First-principles data

compound  functional  remark  enthalpy barrier at 298 K with respect to the free reactants on the singlet potential energy surface [kJ/mol]
insertion reaction Si(CH3)4 + SiF2 → CH3Si(CH3)2SiF2CH3 in the gas phase  PW6B95-D3(BJ)//ωB97X-D3(BJ)  the same calculation in ωB97M-V missed its lab check on activation energies  123.3